Calculated properties

r2SCAN+rVV10 on rev-vdW-DF2 geometries gives an ordered monolayer of the thiol C6H5F9S (R-SH → RS* + H*, R = 1H,1H,2H,2H-perfluorohexyl, H* on a surface anion) on bare monoclinic ZrO2(-111) (2.25 molecules per nm², 1 per cell) (remark: this kind of calculation missed its lab check; such changes were mostly too negative) a ΔΦ (vacuum level shift, no band bending) of -0.35 eV.